DFT results

Within GGA-PBEsol, MgZn4S5 (No. 82) is found to have a lowest q = 0 optical phonon frequency ν_opt (minus sign if imaginary) of 93.25 cm⁻¹, a direction-averaged optical dielectric constant of 5.639, an isotropically averaged refractive index n(λ → ∞) of 2.375 and a refractive index difference ne − no of -0.002. Within HSE06 hybrid DFT, NbW4MoC6 (P-6m2) is found to have a calculated band-gap energy of 0.00 eV. Cs2MgC2O6 (No. 166) was studied in TPSS, where its effective mass of electrons equals 0.66 m_0. Within GGA-PBEsol, LiLaSTe (P3m1) is found to have a Debye temperature (elastic) of 195.1 K. Rh10SnPb (C2/m) (-1% uniaxial strain along [100]) was studied in GGA-PBEsol, where its mean atomic volume equals 14.6 Å³/atom. Within GGA-PBEsol, Ru3Al5 (P4mm) is found to have an electron-phonon resistivity at 300 K of 33.6 μΩ cm. NaScBi2O6 (R3) (+3% biaxial strain in the (0001) plane, other dimensions held) was studied in r2SCAN meta-GGA, where its lowest q = 0 optical phonon frequency ν_opt (minus sign if imaginary) equals 91.71 cm⁻¹. Al3InN4 (No. 215) was studied in GGA-PBEsol, where its static εr equals 9.4. Au3In (No. 221) was studied in HSE06 hybrid DFT (remark: doubtful: it includes the strain energy of another functional's geometry), where its E_form equals -0.13 eV/atom. Within r2SCAN meta-GGA, BaCuGa2 (No. 166) is found to have a phonon-limited basal-plane resistivity at 300 K of 24.93 μΩ cm, a ρph(300 K) along c of 72.17 μΩ cm, an EPC constant λ of 0.728 and an electron MFP at 300 K of 5.560 nm. BaSrCa2Au4Ag4 (No. 12) was studied in r2SCAN meta-GGA, where its calculated density equals 8.426 g/cm^3, its average nearest-neighbor distance equals 2.934 Å, its unit-cell parameter a equals 17.39 Å, its lattice constant b equals 4.756 Å, its c-axis length equals 8.244 Å and its lattice angle β of the conventional cell equals 118.2 °. Within r2SCANh, Al3GaO4 (No. 5) (remark: doubtful: it includes the strain energy of another functional's geometry) is found to have a ΔH_mix relative to GaO (Immm) and AlO (Immm) of -31.84 meV per atom. Within GGA-PBEsol, Sn3P4 (No. 215) is found to have a c44 of 38.35 GPa, an isotropic Poisson ratio (VRH) of 0.223, a speed of sound (longitudinal, polycrystalline) of 4.185 km/s, a shear sound speed (polycrystalline) of 2.499 km/s and a Debye temperature (elastic) of 284.9 K. Within HSE06 hybrid DFT, chalcopyrite ZnSnN2 (No. 122) (-0.5% biaxial strain in the (001) plane) (remark: without LO-TO splitting) is found to have a highest Γ-point phonon frequency of 691 cm⁻¹. Within r2SCAN+SOC, Mg4RhPd2Au (No. 166) (+2% uniaxial strain along [0001]) is found to have a mean atomic volume of 15.9 Å³/atom. Within r2SCAN meta-GGA, YZn2Ga2 (No. 139) (at 4.5 GPa) is found to have a near-Fermi-level density of states (DOS, window half-width ≈ 0.2 eV) of 0.221 states/eV per atom. Ta2Ti3VC3 (No. 156) was studied in PET-OMAD-S (machine-learned potential), where its mean atomic volume equals 12.8 Å³/atom. Sb4Se3 (No. 166) (at 3 GPa) was studied in optPBE-vdW, where its lowest q = 0 optical phonon frequency ν_opt (minus sign if imaginary) equals 38.29 cm⁻¹. MgCdZn2Te4 (No. 8) was studied in PBEsol+D3(BJ), where its effective mass of electrons equals 0.10 m_0. Within r2SCAN meta-GGA, SrPd2P4 (No. 139) (remark: without LO-TO splitting) is found to have a highest Γ-point phonon frequency of 511 cm⁻¹. Within vdW-DF3-opt2, Ti4SiN3 (No. 166) is found to have a mean atomic volume of 11.0 Å³/atom. Pt3SiGe (Cmcm) was studied in PET-OMat-S (machine-learned potential), where its mean atomic volume equals 15.9 Å³/atom. Within AM05, MgHgGe2P4 (No. 82) is found to have a mean atomic volume of 22.3 Å³/atom. Ba3Mg2Cu2As4 (No. 164) was studied in GGA-PBEsol, where its calculated Eg^dir equals 0.552 eV.